Calculated properties

DFT-HSE06 predicts that La2LuYO6 [Pm] (remark: doubtful: it includes the strain energy of another functional's geometry) has an enthalpy of mixing ΔH_mix from the Pm end members La3YO6 and Lu3YO6 of 10.71 meV per atom.